DFT results

When SiO2 (amorphous) is measured, the refractive index is 1.458 (fibre core). When SiO2 (phase not stated) is measured, the electronic permittivity is 2.37. When SiO2 (quartz (amethyst), P3121) is measured, the size of the birefringence is 0.009 (single crystal).
Q: What does PBEsol give for beta-cristobalite SiO2 in I-42d?
A: The ⟨ε_∞⟩ is 2.220, the direction-averaged n(0) is 1.490 and the Δn (n_e − n_o) is 0.003.

Q: What does r2SCAN give for Li2TaNbO6 in R3?
A: The ⟨ε_∞⟩ is 4.800, the direction-averaged n(0) is 2.191 and the Δn (n_e − n_o) is -0.019.